hexagonal NiP<sub>3</sub>Sr<sub>2</sub>Zn<sub>2</sub> (P6<sub>3</sub>/mmc)
functional: r²SCAN+rVV10
remark: doubtful
spin polarisation near the Fermi level: -22.47 %